DFT results

According to r2SCAN+rVV10 on rescaled rev-vdW-DF2 geometries, a single palladium atom in place of Si in the top plane of the Si/Ti-terminated C54 TiSi2 (131) surface (a < b < c setting) (remark: the same calculation in rev-vdW-DF2 missed its lab check on pure metals) has an E_f(Pd_Si) with respect to solid Pd and Si of 0.42 eV and a segregation energy relative to the equivalent site 4.6 Å below the surface (negative if this site is favored) of -0.84 eV.
According to r2SCAN+rVV10 + transition-state theory with a kT/h prefactor, a regular As-As bond near the interface of Al2O3 on As-terminated In0.5Ga0.5As(001) (1.2 Å into the In0.5Ga0.5As from interface 1, the upper As-terminated (001) face of In0.5Ga0.5As against Al2O3, total charge 0, reaction: among the atoms of As-As + HCl, a step that breaks As-As and As-H and forms As-As and As-H) (remark: one path at one site in one model; a more direct path may be much lower; not checked against measurements) has a lg(kf/s⁻¹), ZPE-corrected, at 125 °C of -6.5, a lg(kf/s⁻¹), ZPE-corrected, at 400 °C of 1.7, a log10(k_rev/s⁻¹) with zero-point energy correction at 125 °C of -16.0 and a log10(k_rev/s⁻¹) with zero-point energy correction at 400 °C of -4.0.
At the PBE0-D3(BJ)//ωB97X-D3(BJ) level, the gas-phase abstraction Cu(P(CH3)3)(acac) + OH → Cu(P(CH2)(CH3)2)(acac) + H2O (acac: acetylacetonate) (remark: the same calculation in ωB97M-V missed its lab check on transition metals' reaction enthalpies) shows a 298 K reaction enthalpy of -79.5 kJ/mol.
At the PBEsol on HSE06 geometries level, the C–Na complex (C_O–Na_i) in alpha-quartz silicon(IV) oxide in P3221 (charge 0, spin 1/2, about C1 symmetry, nucleus: Na with 4 O at 2.07 to 2.34 Å, part of the defect, 4.84 Å from the atom with the most spin) (remark: the isotropic part lacks core polarization) shows an a_iso(²³Na) of -0.20 MHz and an axial component (A∥ − A_iso)/2 of the sodium-23 hyperfine tensor of 0.15 MHz.
At the RPBE + transition-state theory with a kT/h prefactor level, a Ga dangling bond back-bonded to three N atoms near the interface of SiO2 on the polar faces of Al0.25Ga0.75N (0.6 Å into the Al0.25Ga0.75N from interface 1, the metal face, (0001), of Al0.25Ga0.75N against SiO2, total charge 0, reaction: among the atoms of Ga• + NH3, a step that breaks N-H and forms Ga-H) (remark: one path at one site in one model; a more direct path may be much lower; not checked against measurements) shows a lg(kf/s⁻¹), ZPE-corrected, at 125 °C of -3.0 and a lg(kf/s⁻¹), ZPE-corrected, at 400 °C of 3.7.
At the PBEsol ΔSCF on r2SCAN+rVV10 geometries level, a Co atom (in C12H10Co2O6; bonded to 4 C and Co, and to 2 Mo of the surface) of reacted dicobalt hexacarbonyl tert-butylacetylene (rearranged) on Mo(110), with half a layer of O in threefold hollows (2×1) (coverage 0.55 per nm²) (remark: not checked against measurements; other products may be lower; less sure for a transition metal in a compound) shows a core-level Co 2p3/2 binding-energy shift (relative to Co bonded to 5 C and Co in gaseous CCTBA, after adding the adsorbate-free surface's work function) of -1.87 eV.
According to DFT-r2SCAN, an O atom (bonded to 1 In and 3 Zn; 3.92 Å from the defect) at an O vacancy (charge 0; the missing O was bonded to 1 In and 3 Zn; nearest metals Zn at 1.7 Å, Zn at 1.9 Å, Zn at 2.0 Å, In at 2.6 Å and Zn at 3.1 Å) in indium zinc oxide (amorphous, 1 In per 5 Zn) (remark: not checked against measurements; a learned potential made the glass; it may ionize in a larger cell; with the core hole its sign may differ) has an initial-state contribution to the O 1s binding energy shift from the average over O atoms in the defect-free film of -0.10 eV and an initial-state oxygen 1s core-electron binding energy minus that of the same atom without the defect of -0.17 eV.
At the r2SCAN+rVV10 level, a neutral Pb atom on Ge's site in clean Ge(001)-2×1, strained by −3.0% in its plane (1.20 nm² cell) shows an average distance from the lead atom in the uppermost atomic layer to the host atoms bonded to it of 2.80 Å, a mean Pb–host bond length in the third atomic layer (between the dimer rows) of 2.65 Å, a d̄(Pb–host), fourth layer, inter-row site of 2.63 Å, a d_avg of the Pb–host bonds with Pb in atomic layer 6 of 2.62 Å and a mean Pb–host bond length in the ninth atomic layer of 2.60 Å.
According to r2SCAN ΔSCF on r2SCAN+rVV10 geometries, a C atom (bonded to H, N and 2 C; one of 2 alike) of intact adsorbed SiH3(NiPr2) on fluorinated (-111) surface of monoclinic HfO2 with 18.3 F atoms per nm² (at a coverage of 0.76/nm²) (remark: not checked against measurements; the surface is metastable, as it has a lower form; a bond of the surface opens) has a core-level C 1s binding-energy shift (relative to C bonded to H, N and 2 C in gaseous SiH3(NiPr2)) of 0.01 eV, an initial-state part of the C 1s shift (relative to C bonded to H, N and 2 C in gaseous SiH3(NiPr2)) of 0.83 eV and a final-state (screening) part of the C 1s shift (relative to C bonded to H, N and 2 C in gaseous SiH3(NiPr2)) of -0.82 eV.
According to ωB97X-D3(BJ), the pre-reactive complex for the protonolysis reaction TaBr4F + HF → TaBr3F2 + HBr in the gas phase (spin singlet) has a tantalum–bromine distance for the bond that the reaction cleaves of 2.52 Å, a Mayer bond order of the reaction's scissile Ta–Br bond of 0.96, a hydrogen–fluorine distance for the bond that the reaction cleaves of 0.95 Å, a Mayer bond order of the reaction's scissile H–F bond of 0.88, a r(Ta–F) for the bond made in the reaction of 2.43 Å and a Mayer bond order (MBO) of the Ta–F bond created during the reaction of 0.23.
At the harmonic transition-state theory on optB88-vdW//rev-vdW-DF2 level, the decomposition of RhCl(CO)* to RhCl* + CO* on Cl-covered Al/Rh-terminated RhAl(110) at 4.0 Cl/nm² (simulation cell of 1.01 nm² in the surface plane) (remark: the same calculation in rev-vdW-DF2 missed its lab check on clean surfaces' barriers; the barrier may be too high, as the path starts above the reactants' lowest state) shows a log₁₀(k_−1/s⁻¹), reverse step, per site with θ = 1 for each reacting adsorbate, T = 300 °C of 8.7.
According to r2SCAN-D4//ωB97X-D3(BJ), the gas-phase ligand-exchange reaction BBr3 + AlI3 → BBr2I + AlBrI2 (remark: not checked against measurements) has a relative enthalpy ΔH of the singlet TS in step 2 of 2 at 298 K (separated reactants as zero) of -12.0 kJ/mol.
According to DFT-HSE06, the Al–B complex (Al_Si–B_Si) in 4H-carborundum in P63mc (4H polytype, charge -1, spin 1/2, on the hexagonal site of Si and the quasi-cubic site of Si, about Cs symmetry, nucleus: Al with 4 C at 1.97 to 2.02 Å, part of the defect, 3.13 Å from the atom with the most spin) (remark: the isotropic part lacks core polarization) has an isotropic ²⁷Al HFCC of 2.86 MHz and a ²⁷Al dipolar hyperfine coupling b (A∥ = a_iso + 2b) of 1.74 MHz.
According to DFT-r2SCAN, InAlP2 (P-4m2) with 1.56% of the P sites occupied by Se (3.4×10²⁰ cm⁻³) (ordered alloy phase, periodic dopants in the neutral charge state, undoped r2SCAN lattice vectors, spin-orbit effects omitted) (remark: the same calculation in HSE06 missed its lab check) has a rigid-band conductivity effective mass of the pure host at the same free-electron density of 0.428 m_0 and an unscreened free-carrier plasma energy from rigid filling of the undoped host's conduction bands to the same electron concentration of 1.05 eV.
At the r2SCAN with spin–orbit coupling level, YCoGe2 in Cmcm (remark: not checked against measurements) shows an areal ballistic conductance for transport normal to the (001) plane of 0.694 ×10¹⁵ S/m², an areal ballistic conductance for transport normal to the (100) plane of 0.594 ×10¹⁵ S/m², an areal ballistic conductance for transport normal to the (010) plane of 0.301 ×10¹⁵ S/m², an areal ballistic conductance for transport normal to the (110) plane of 0.584 ×10¹⁵ S/m², an areal ballistic conductance for transport normal to the (101) plane of 0.653 ×10¹⁵ S/m² and an areal ballistic conductance for transport normal to the (011) plane of 0.679 ×10¹⁵ S/m².
According to r2SCAN+rVV10, substitutional Ir on the Hf site (Ir_Hf) in 1T-hafnium(IV) sulfide in P-3m1 has a closest iridium–sulfur distance, charge state 0 of 2.41 Å, an off-centre displacement of the Ir atom at charge 0 of 0.02 Å, a closest iridium–sulfur distance, charge state -1 of 2.45 Å and an off-centre displacement of the Ir atom at charge -1 of 0.03 Å.